Computed values

formula	symmetry	theory	avg. NN distance at the Bi site (6 neighbors) [Å]
Ca₄PBiBr₂	P2/m	r2SCAN	3.050
K2GaBiO4	P2/m	HSE06	2.360
BiSb$_3$SeTe$_5$	Pm	r2SCAN+D3(BJ)	3.103